DFT results

crystal, space group, system, theory, computed VBM–CBM gap [eV]
Sb4Te3, R-3m, (0001) in-plane biaxial strain of -1.5%, r²SCAN+D3(BJ), 0.00